Computed values

Task: estimate the r2SCAN result for tetragonal AlGaTi (I4_1/amd).
Answer: E_form -0.48 eV per atom

Task: estimate the r2SCAN result for rhombohedral Cr3InMg2S8 (R-3m).
Answer: V/N 19.7 Å³ per atom